First-principles data

[hybrid DFT (HSE06)] In4AlN5 (I-4m2): calculated E_g (direct) = 1.065 eV
[r²SCAN+D4] barium gallate (Fd-3m) (remark: doubtful: it includes the strain energy of another functional's geometry): enthalpy of formation = -2.16 eV per atom